DFT results

Q: What does r²SCAN+rVV10 give for an individual bismuth atom on a bare (0001)-oriented alpha-Al2O3 substrate?
A: The shortest distance to an O atom at the transition state of the lowest-barrier hop is 2.60 Å, the Δz from the clean surface's topmost atom, at the saddle point of the hop with the lowest activation energy is 2.15 Å, the q_Bader at the saddle point of the easiest hop is 0.03 e and the adatom spin moment magnitude (Hirshfeld) at the lowest-barrier hopping saddle point is 0.84 μB.